We ran GGA-PBEsol on a Ta_Nb^× center (site 4 of 5) in RhNb14Ta in No. 123 (32-atom supercell, referenced to the pure elements) and found that its ΔEf is 0.1 eV.
We ran MACE-MPA-0 (machine-learned potential) on a Ca_I^× center (site 1 of 2) in HgCa2I4 in No. 166 (28-atom supercell, referenced to the pure elements) (remark: doubtful: it includes the strain energy of another functional's geometry) and found that its ΔEf is 3.4 eV.
When a V_Mn^× center (site 3 of 3) in barium manganese trioxide (BaMnO3) in No. 160 (30-atom supercell, referenced to the pure elements) is calculated with optPBE-vdW (remark: doubtful: it includes the strain energy of another functional's geometry), the ΔEf is 6.0 eV.
We ran HSE on a V_Pt^× center (5-fold site) in Sn4AgPt3La2 in No. 115 (30-atom supercell, referenced to the pure elements) (remark: doubtful: it includes the strain energy of another functional's geometry) and found that its ΔEf is 2.3 eV.
When a Te_In^× center (site 2 of 7) in GaIn7Te3Se5 in No. 156 (48-atom supercell, referenced to the pure elements) is calculated with DFT-LDA (remark: doubtful: it includes the strain energy of another functional's geometry), the ΔEf is 2.0 eV.
We ran MS-PBEl on a V_Zn^× center (site 2 of 3) in AlZn4Au3Ba2 in No. 115 (40-atom supercell, referenced to the pure elements) (remark: doubtful: it includes the strain energy of another functional's geometry) and found that its ΔEf is 0.7 eV.
When a Mg_i^× center in InAu2Mg4 in No. 166 (28-atom supercell, referenced to the pure elements) is calculated with MS1, the ΔEf is 0.0 eV.
When a neutral Ru vacancy in LiSc2RuO6 in P21/c (40-atom cell, from the pure elements) is calculated with r²SCAN (remark: not the ground state), the ΔEf is 8.8 eV.
We ran OFR2 on a Cu_Pt^× center in InCuPt2 in No. 139 (32-atom supercell, referenced to the pure elements) (remark: doubtful: it includes the strain energy of another functional's geometry) and found that its ΔEf is 0.7 eV.
When a neutral La interstitial in La6SnO12 in R-3 (38-atom cell, from the pure elements) is calculated with N12 (remark: doubtful: it includes the strain energy of another functional's geometry), the ΔEf is -7.7 eV.
We ran HSE on a V_W^× center (site 3 of 3) in W3HfN2 in No. 99 (24-atom supercell, referenced to the pure elements) (remark: doubtful: it includes the strain energy of another functional's geometry) and found that its ΔEf is 0.3 eV.
When an Al_Fe^× center (site 1 of 2) in Al4Fe8U in No. 12 (26-atom supercell, referenced to the pure elements) is calculated with r²SCAN (remark: doubtful: it includes the strain energy of another functional's geometry), the ΔEf is -0.2 eV.
We ran PET-MAD-S 1.6 (machine-learned potential) on a Nb_Mo^× center in MoNbCN in No. 187 (32-atom supercell, referenced to the pure elements) and found that its ΔEf is -1.4 eV.
We ran PET-OMat-S (machine-learned potential) on a neutral Cu-on-Ca antisite in Ca2Pt3Cu in R-3m (24-atom cell, from the pure elements) and found that its ΔEf is 2.1 eV.
We ran HSE on a C_i^× center in CoV5 in No. 65 (36-atom supercell, Co-rich conditions) (remark: doubtful: it includes the strain energy of another functional's geometry) and found that its ΔEf is -1.2 eV.
When a V_Mg^× center (site 1 of 3) in Zn2CdMg3Se6 in No. 8 (36-atom supercell, referenced to the pure elements) is calculated with r2SCAN+D3(BJ)-ATM, the ΔEf is 5.5 eV.